individual Ir atom on an uncovered GaN(10-10) substrate, unreacted with the surface by rev-vdW-DF2 (remark: the same calculation in r2SCAN+rVV10 missed its lab check) → E_bind vs. free atom (> 0 if bound) 3.96 eV
adsorbed W monomer on fully H-capped Si(111) (one H per topmost Si), incl. any reaction with the surface by PBEsol (remark: the same calculation in r2SCAN+rVV10 missed its lab check; it reacts with the surface, and a lower structure may well be missing) → E_bind vs. free atom (> 0 if bound) 6.10 eV
one In adatom on pristine θ-TaN(0001) with Ta termination, unreacted with the surface by PBEsol (remark: the same calculation in r2SCAN+rVV10 missed its lab check) → E_bind vs. free atom (> 0 if bound) 3.33 eV
single Mo adatom on a free monolayer of MoS2, with one top S in 16 missing, unreacted with the surface by PBEsol (remark: the same calculation in r2SCAN+rVV10 missed its lab check) → E_bind vs. free atom (> 0 if bound) 4.46 eV
Mo adatom on Ta(110), unreacted with the surface by RPBE (remark: the same calculation in r2SCAN+rVV10 missed its lab check) → E_bind vs. free atom (> 0 if bound) 4.70 eV
isolated Au atom on a single WSe2 layer, unreacted with the surface by r2SCAN+rVV10 (remark: this method missed its lab check) → E_bind vs. free atom (> 0 if bound) 0.95 eV
Pd/TiN(111) (single adatom, 1 ML NH adsorbed at next-layer N sites), unreacted with the surface by PBEsol (remark: the same calculation in r2SCAN+rVV10 missed its lab check; an idealized termination) → E_bind vs. free atom (> 0 if bound) 1.58 eV
isolated Al atom on a single WS2 layer, unreacted with the surface by rev-vdW-DF2 (remark: the same calculation in r2SCAN+rVV10 missed its lab check) → E_bind vs. free atom (> 0 if bound) 1.18 eV
a single Ti adatom on bare AlN(10-10), unreacted with the surface by PBEsol (remark: the same calculation in r2SCAN+rVV10 missed its lab check) → E_bind vs. free atom (> 0 if bound) 4.36 eV
single Ir adatom on α-cristobalite SiO2(101) with 4.9 Si-CH3 per nm², unreacted with the surface by HSE06+D3(BJ)//r2SCAN+rVV10 (remark: the same calculation in r2SCAN+rVV10 missed its lab check; rests on an intact structure that is metastable against reacting with the surface) → E_bind vs. free atom (> 0 if bound) 0.57 eV
Rh/β-Si3N4(0001) (single adatom, clean surface), unreacted with the surface by PBEsol (remark: the same calculation in r2SCAN+rVV10 missed its lab check; the surface is metastable, as it has a lower form) → E_bind vs. free atom (> 0 if bound) 5.88 eV
a single Mo adatom on Cu(111), unreacted with the surface by RPBE (remark: the same calculation in r2SCAN+rVV10 missed its lab check) → E_bind vs. free atom (> 0 if bound) 2.03 eV
Sb adatom on Ti(0001), unreacted with the surface by r2SCAN+rVV10 (remark: this method missed its lab check; the slab's magnetism may be an artefact) → E_bind vs. free atom (> 0 if bound) 4.54 eV
a single Ru adatom on monolayer 1T-SnS2, unreacted with the surface by HSE06+D3(BJ)//r2SCAN+rVV10 (remark: the same calculation in r2SCAN+rVV10 missed its lab check) → E_bind vs. free atom (> 0 if bound) 4.42 eV
single Ta atom adsorbed on monolayer 1T-HfS2, unreacted with the surface by rev-vdW-DF2 (remark: the same calculation in r2SCAN+rVV10 missed its lab check) → E_bind vs. free atom (> 0 if bound) 5.47 eV
single W adatom on bare CoSi2(111), ending in a Si-Co-Si trilayer, unreacted with the surface by r2SCAN+rVV10 (remark: this method missed its lab check) → E_bind vs. free atom (> 0 if bound) 7.73 eV
Rh adatom on Al(111), incl. any reaction with the surface by PBEsol (remark: the same calculation in r2SCAN+rVV10 missed its lab check; it reacts with the surface, and a lower structure may well be missing) → E_bind vs. free atom (> 0 if bound) 6.44 eV
individual Cu atom on an uncovered RuAl(110) substrate, unreacted with the surface by PBEsol (remark: the same calculation in r2SCAN+rVV10 missed its lab check) → E_bind vs. free atom (> 0 if bound) 3.50 eV
single Al adatom on Ru(0001), with a quarter layer of O in hcp hollows (2×2), unreacted with the surface by PBEsol (remark: the same calculation in r2SCAN+rVV10 missed its lab check) → E_bind vs. free atom (> 0 if bound) 4.10 eV
single W adatom on monolayer h-BN, unreacted with the surface by r2SCAN+rVV10 (remark: this method missed its lab check) → E_bind vs. free atom (> 0 if bound) 0.34 eV
a single Pt adatom on bare tetragonal W2N(001), of the β-Mo2N type, unreacted with the surface by RPBE (remark: the same calculation in r2SCAN+rVV10 missed its lab check; the surface is metastable, as it has a lower form) → E_bind vs. free atom (> 0 if bound) 5.54 eV
individual Co atom on an uncovered TiC(100) substrate, unreacted with the surface by RPBE (remark: the same calculation in r2SCAN+rVV10 missed its lab check) → E_bind vs. free atom (> 0 if bound) 2.57 eV
isolated Ir atom on a single MoSe2 layer, unreacted with the surface by PBEsol (remark: the same calculation in r2SCAN+rVV10 missed its lab check; rests on an intact structure that is metastable against reacting with the surface) → E_bind vs. free atom (> 0 if bound) 3.75 eV
a single Au adatom on bare WC(0001), ending in W, unreacted with the surface by RPBE (remark: the same calculation in r2SCAN+rVV10 missed its lab check) → E_bind vs. free atom (> 0 if bound) 3.03 eV